DFT results

## KHgRhCl6 [P-31c]
r2SCAN+rVV10 results
remark: has imaginary modes
minimum phonon frequency (negative if imaginary): -11 cm-1
max. phonon frequency: 334 cm-1
maximum longitudinal phonon frequency at the Gamma point: 334 cm-1